DFT results

Task: estimate the r2SCAN+rVV10 result for H2 adsorbed on a full inhibitor layer of butanoic acid (bound by nPrCOOH → C4H7O2* + ½ H2; 6.1 per nm²) on clean Cu(111) (lateral cell area: 1.48 nm²).
Answer: adsorption-induced change in cell dipole moment, positive with the positive end outward 0.03 e Å, adsorption-induced change in work function, ΔW -0.03 eV, zero-point energy (ZPE) contribution to the adsorption energy 0.14 eV and entropy change on adsorption (harmonic approximation, 250 °C, 1 bar) -117 J/(mol K)

Task: estimate the r2SCAN+rVV10 result for H2 adsorbed on amorphous WO3 with 4.1 OH per nm² (a model of tungsten's native oxide), carrying the product of O-H* + Mo(MeCp)(CO)2(NO) → O-Mo(CO)2(NO)* + MeCpH (lateral cell area: 1.46 nm²) (remark: includes a rearrangement of the surface; one patch of a glass that a learned potential made; the precursor's own reaction is doubtful).
Answer: adsorption-induced change in cell dipole moment, positive with the positive end outward 0.18 e Å, zero-point energy (ZPE) contribution to the adsorption energy 0.15 eV and entropy change on adsorption (harmonic approximation, 250 °C, 1 bar) -116 J/(mol K)

Q: What does r2SCAN+rVV10 give for (cyclopentadienyl)tris(dimethylamido)zirconium adsorbed on bare TiN(100) (1.16 nm² cell) (remark: crowded by its periodic images)?
A: The adsorption-induced change in cell dipole moment, positive with the positive end outward is 0.17 e Å, the adsorption-induced change in work function, ΔW is -0.29 eV, the zero-point energy (ZPE) contribution to the adsorption energy is 0.13 eV and the entropy change on adsorption (harmonic approximation, 250 °C, 1 bar) is -296 J/(mol K).

Q: What does r2SCAN+rVV10 give for tetrakis(dimethylamido)molybdenum adsorbed on disordered RuO2 layer on Ru(0001), with 3.8 OH per nm² (a model of ruthenium's native oxide) (1.57 nm² cell) (remark: includes a change of the surface's moments; includes a rearrangement of the surface; one patch of a glass that a learned potential made)?
A: The adsorption-induced change in cell dipole moment, positive with the positive end outward is 1.44 e Å, the adsorption-induced change in work function, ΔW is -1.65 eV, the zero-point energy (ZPE) contribution to the adsorption energy is 0.16 eV and the entropy change on adsorption (harmonic approximation, 250 °C, 1 bar) is -265 J/(mol K).